Q: What does DFT (r2SCAN) give for MgCd$_{3}$Te$_{4}$ in Pmn2$_{1}$?
A: The G is 14 GPa and the Young's modulus is 36 GPa.